Calculated properties

CoRu3Al4 (I4/mmm) was studied in r2SCAN, where its energy of formation equals -0.67 eV per atom.
Within r²SCAN+rVV10, BaPtAl (P4/nmm) is found to have a mean Bader charge (Ba) of 1.08 e, a mean Bader charge (Pt) of -2.92 e and a mean Bader charge (Al) of 1.84 e.
Within r²SCAN+SOC, BaSrLaNbO6 (P222) is found to have a r2SCAN gap with the coupling of 3.65 eV.
YCu6O8Br (Fm-3m) was studied in r2SCAN, where its states at the Fermi level equals 0.11 per eV per atom.
Within HSE06, SnGe3O8 (Immm) is found to have a calculated least direct gap of 3.28 eV, a calculated band gap with spin-orbit coupling of 3.28 eV and a calculated least direct gap with spin-orbit coupling of 3.28 eV.
LaCoNi2 (R3m) was studied in r2SCAN, where its magnetisation equals 0.34 T and its spin polarisation at Fermi level equals 0.0 %.
CsCrVI6 (P312) was studied in r²SCAN+U+rVV10, where its mean Bader charge (Cs) equals 0.85 e, its mean Bader charge (Cr) equals 1.27 e, its mean Bader charge (V) equals 1.24 e and its mean Bader charge (I) equals -0.56 e.
Within r²SCAN+rVV10, CsRbSiTe2S (C2/m) is found to have a mean Bader basin volume (Cs) of 39.9 Å³, a mean Bader basin volume (Rb) of 32.4 Å³, a mean Bader basin volume (Si) of 11.7 Å³, a mean Bader basin volume (Te) of 56.5 Å³ and a mean Bader basin volume (S) of 37.4 Å³.
Within r2SCAN, Ga4SiO8 (C2/m) is found to have a gap slope with pressure of 49.0 meV/GPa, a calculated gap slope with log volume of -8.59 eV, a calculated least direct gap slope with log volume of -8.89 eV and a hydrostatic bulk modulus of 175 GPa.
Within r2SCAN, La2Pt4Al3Sn (P-4m2) is found to have a mean Bader basin volume (La) of 21.3 Å³, a mean Bader basin volume (Pt) of 29.4 Å³, a mean Bader basin volume (Al) of 7.6 Å³ and a mean Bader basin volume (Sn) of 19.5 Å³.
Within r2SCAN, MgAg6Au (P4/mmm) is found to have a permittivity at 633 nm (ε1) of -17 and a permittivity at 633 nm (ε2) of 3.0.
Within r2SCAN, AgV2F11 (I4/mcm) is found to have a mean electron mass of 35.00 electron masses.